{"compound": "intermetallic Ti2TaPt", "space_group": "P42/mmc", "method": "r2SCAN meta-GGA", "Ti 3d partial density of states at the Fermi level per eV per Ti atom": 0.82, "Ta 5d partial density of states at the Fermi level per eV per Ta atom": 0.47, "Pt 5d partial density of states at the Fermi level per eV per Pt atom": 0.22}
{"compound": "intermetallic Sr2Rh3IrGa4", "space_group": "P-4m2", "method": "r2SCAN meta-GGA", "Sr 4d partial density of states at the Fermi level per eV per Sr atom": 0.23, "Rh 4d partial density of states at the Fermi level per eV per Rh atom": 0.38, "Ir 5d partial density of states at the Fermi level per eV per Ir atom": 0.29, "Ga 4s partial density of states at the Fermi level per eV per Ga atom": 0.056, "Ga 4p partial density of states at the Fermi level per eV per Ga atom": 0.35}
{"compound": "intermetallic Sr2Pd3Sn5", "space_group": "Ibam", "method": "r2SCAN meta-GGA", "Sr 4d partial density of states at the Fermi level per eV per Sr atom": 0.31, "Pd 4d partial density of states at the Fermi level per eV per Pd atom": 0.18, "Sn 5s partial density of states at the Fermi level per eV per Sn atom": 0.060, "Sn 5p partial density of states at the Fermi level per eV per Sn atom": 0.35}
{"compound": "Hf3CuAu2Al3", "space_group": "P-62m", "method": "r2SCAN meta-GGA", "Hf 5d partial density of states at the Fermi level per eV per Hf atom": 0.64, "Cu 3d partial density of states at the Fermi level per eV per Cu atom": 0.078, "Au 5d partial density of states at the Fermi level per eV per Au atom": 0.11, "Al 3p partial density of states at the Fermi level per eV per Al atom": 0.15}
{"compound": "palladium rhodium sulfide (Pd2RhS4)", "space_group": "Imma", "method": "r2SCAN meta-GGA", "Pd 4d partial density of states at the Fermi level per eV per Pd atom": 0.55, "Rh 4d partial density of states at the Fermi level per eV per Rh atom": 0.57, "S 3p partial density of states at the Fermi level per eV per S atom": 0.52}
{"compound": "CoRhTeO6", "space_group": "P-31c", "method": "r2SCAN+U", "Co 3d partial density of states at the Fermi level per eV per Co atom": 0.30, "Rh 4d partial density of states at the Fermi level per eV per Rh atom": 1.70, "Te 5s partial density of states at the Fermi level per eV per Te atom": 0.017, "Te 5p partial density of states at the Fermi level per eV per Te atom": 0.029, "O 2p partial density of states at the Fermi level per eV per O atom": 0.29}
{"compound": "Ta2CSe2", "space_group": "P-3m1", "method": "r2SCAN+rVV10", "Ta 5d partial density of states at the Fermi level per eV per Ta atom": 0.26, "C 2p partial density of states at the Fermi level per eV per C atom": 0.049, "Se 4p partial density of states at the Fermi level per eV per Se atom": 0.12}
{"compound": "hafnium iron telluride (Hf6FeTe2)", "space_group": "P-62m", "method": "r2SCAN meta-GGA", "Hf 5d partial density of states at the Fermi level per eV per Hf atom": 0.56, "Fe 3d partial density of states at the Fermi level per eV per Fe atom": 0.70, "Te 5s partial density of states at the Fermi level per eV per Te atom": 0.009, "Te 5p partial density of states at the Fermi level per eV per Te atom": 0.038}
{"compound": "Co21B6Sb2", "space_group": "Fm-3m", "method": "r2SCAN meta-GGA", "Co 3d partial density of states at the Fermi level per eV per Co atom": 1.02, "B 2p partial density of states at the Fermi level per eV per B atom": 0.28, "Sb 5s partial density of states at the Fermi level per eV per Sb atom": 0.12, "Sb 5p partial density of states at the Fermi level per eV per Sb atom": 0.16}
{"compound": "Mg8PdCu2", "space_group": "C2/m", "method": "r2SCAN meta-GGA", "Pd 4d partial density of states at the Fermi level per eV per Pd atom": 0.11, "Cu 3d partial density of states at the Fermi level per eV per Cu atom": 0.041}
{"compound": "intermetallic IrPd4In5", "space_group": "P4/mmm", "method": "r2SCAN meta-GGA", "Ir 5d partial density of states at the Fermi level per eV per Ir atom": 0.46, "Pd 4d partial density of states at the Fermi level per eV per Pd atom": 0.20, "In 5s partial density of states at the Fermi level per eV per In atom": 0.064, "In 5p partial density of states at the Fermi level per eV per In atom": 0.26}
{"compound": "FeNi2AuN", "space_group": "P4/mmm", "method": "r2SCAN meta-GGA", "Fe 3d partial density of states at the Fermi level per eV per Fe atom": 0.76, "Ni 3d partial density of states at the Fermi level per eV per Ni atom": 0.80, "Au 5d partial density of states at the Fermi level per eV per Au atom": 0.15, "N 2p partial density of states at the Fermi level per eV per N atom": 0.23}
{"compound": "ordered BaIn2Ga0.5Al1.5", "space_group": "P-4m2", "method": "r2SCAN meta-GGA", "Ba 5d partial density of states at the Fermi level per eV per Ba atom": 0.20, "In 5s partial density of states at the Fermi level per eV per In atom": 0.043, "In 5p partial density of states at the Fermi level per eV per In atom": 0.20, "Ga 4s partial density of states at the Fermi level per eV per Ga atom": 0.090, "Ga 4p partial density of states at the Fermi level per eV per Ga atom": 0.23, "Al 3p partial density of states at the Fermi level per eV per Al atom": 0.21}
{"compound": "intermetallic Hf2TiPd3", "space_group": "Cmmm", "method": "r2SCAN meta-GGA", "Hf 5d partial density of states at the Fermi level per eV per Hf atom": 0.77, "Ti 3d partial density of states at the Fermi level per eV per Ti atom": 1.13, "Pd 4d partial density of states at the Fermi level per eV per Pd atom": 0.25}
{"compound": "intermetallic Ba8RhPdPt2", "space_group": "Cmmm", "method": "r2SCAN meta-GGA", "Ba 5d partial density of states at the Fermi level per eV per Ba atom": 0.40, "Rh 4d partial density of states at the Fermi level per eV per Rh atom": 0.083, "Pd 4d partial density of states at the Fermi level per eV per Pd atom": 0.023, "Pt 5d partial density of states at the Fermi level per eV per Pt atom": 0.036}
{"compound": "intermetallic ZrRhGa5", "space_group": "P4/mmm", "method": "r2SCAN meta-GGA", "Zr 4d partial density of states at the Fermi level per eV per Zr atom": 0.59, "Rh 4d partial density of states at the Fermi level per eV per Rh atom": 0.27, "Ga 4s partial density of states at the Fermi level per eV per Ga atom": 0.062, "Ga 4p partial density of states at the Fermi level per eV per Ga atom": 0.18}
{"compound": "intermetallic LaZn3Ga4", "space_group": "P4/mmm", "method": "r2SCAN meta-GGA", "La 5d partial density of states at the Fermi level per eV per La atom": 0.26, "La 4f partial density of states at the Fermi level per eV per La atom": 0.080, "Zn 3d partial density of states at the Fermi level per eV per Zn atom": 0.008, "Ga 4s partial density of states at the Fermi level per eV per Ga atom": 0.040, "Ga 4p partial density of states at the Fermi level per eV per Ga atom": 0.17}
{"compound": "intermetallic Hf3Co8Zn", "space_group": "R3m", "method": "r2SCAN meta-GGA", "Hf 5d partial density of states at the Fermi level per eV per Hf atom": 0.50, "Co 3d partial density of states at the Fermi level per eV per Co atom": 1.11, "Zn 3d partial density of states at the Fermi level per eV per Zn atom": 0.012}
{"compound": "calcium silicide (Ca3Si5)", "space_group": "Fdd2", "method": "r2SCAN meta-GGA", "Ca 3d partial density of states at the Fermi level per eV per Ca atom": 0.15, "Si 3p partial density of states at the Fermi level per eV per Si atom": 0.18}
{"compound": "V2Ru3Ir3", "space_group": "P-6m2", "method": "r2SCAN meta-GGA", "V 3d partial density of states at the Fermi level per eV per V atom": 1.38, "Ru 4d partial density of states at the Fermi level per eV per Ru atom": 0.96, "Ir 5d partial density of states at the Fermi level per eV per Ir atom": 0.54}
{"compound": "intermetallic Y2Cu2Ga3", "space_group": "C2/m", "method": "r2SCAN meta-GGA", "Y 4d partial density of states at the Fermi level per eV per Y atom": 0.63, "Cu 3d partial density of states at the Fermi level per eV per Cu atom": 0.10, "Ga 4s partial density of states at the Fermi level per eV per Ga atom": 0.024, "Ga 4p partial density of states at the Fermi level per eV per Ga atom": 0.32}
{"compound": "intermetallic LaYMg14", "space_group": "P-6m2", "method": "r2SCAN meta-GGA", "La 5d partial density of states at the Fermi level per eV per La atom": 1.93, "La 4f partial density of states at the Fermi level per eV per La atom": 0.11, "Y 4d partial density of states at the Fermi level per eV per Y atom": 2.06}
{"compound": "intermetallic Sc4FeIn", "space_group": "C2/c", "method": "r2SCAN meta-GGA", "Sc 3d partial density of states at the Fermi level per eV per Sc atom": 0.85, "Fe 3d partial density of states at the Fermi level per eV per Fe atom": 0.56, "In 5s partial density of states at the Fermi level per eV per In atom": 0.016, "In 5p partial density of states at the Fermi level per eV per In atom": 0.45}
{"compound": "calcium lanthanum cobalt phosphide (CaLa3Co8P8)", "space_group": "P4/mmm", "method": "r2SCAN meta-GGA", "Ca 3d partial density of states at the Fermi level per eV per Ca atom": 0.28, "La 5d partial density of states at the Fermi level per eV per La atom": 0.63, "La 4f partial density of states at the Fermi level per eV per La atom": 0.11, "Co 3d partial density of states at the Fermi level per eV per Co atom": 0.63, "P 3p partial density of states at the Fermi level per eV per P atom": 0.26}